Simulation summary

compound  space group  case  theory  mean distance to the nearest neighbour [Å]  mean distance from the Al site to its 3 nearest neighbours [Å]
Ca3AlN3  Cmcm  on the lattice of Ca3MnN3  DFT-PBEsol  2.023  1.832